Crystal & Space group & Case & Theory & Remark & Result \\
\hline
CsPrS$_2$ & R$\bar{3}$m, rhombohedral & Cs antisite on the Pr site (Cs$_\text{Pr}$) & DD-RSH-CAM & 4f levels left out & transition level above valence band (0/-1) 0.80 eV; transition level below conduction band (0/-1) 2.92 eV; transition level above valence band (-1/-2) 1.16 eV; transition level below conduction band (-1/-2) 2.56 eV \\
melilite-type Na$_2$LiBe$_2$F$_7$(110) & - & Na termination above 2 F, from the bulk band edges & hybrid DFT (HSE06) & - & electron affinity 0.51 eV \\